DFT results

HSE06 ΔSCF on r2SCAN+rVV10 geometries gives a surface Hf atom (bonded to 6 O, and to N of the adsorbate; 1.0 Å below the adsorbate-free surface's top heavy atom) beside reacted HfCp(NMe2)3 (turned into C11H24HfN3 (with H from the slab, on Hf and O)) on hydroxylated monoclinic HfO2(001), with 7.6 bridging OH per nm² (coverage 0.95 per nm²) (remark: its lab check passed, but had no case like this; other products may be lower; less sure for a transition metal in a compound) a Hf 4f7/2 binding energy shift relative to the substrate peak of 0.22 eV. r2SCAN ΔSCF on r2SCAN+rVV10 geometries gives a Hf atom (bonded to 3 N and 5 C) of intact adsorbed HfCp(NMe2)3 on surface-hydroxylated anatase TiO2(001) (4.7 OH_t/nm²) (adsorption density 0.78 nm⁻²) (remark: not checked against measurements; the real surface's full reconstruction is left out; at best metastable, as a reacted form is lower; less sure for a transition metal in a compound) a Hf 4f7/2 core-level shift relative to Hf bonded to 3 N and 5 C in gas-phase HfCp(NMe2)3 of 0.71 eV, an initial-state part of the Hf 4f7/2 shift (relative to Hf bonded to 3 N and 5 C in gaseous HfCp(NMe2)3) of 1.66 eV and a final-state (screening) part of the Hf 4f7/2 shift (relative to Hf bonded to 3 N and 5 C in gaseous HfCp(NMe2)3) of -0.95 eV.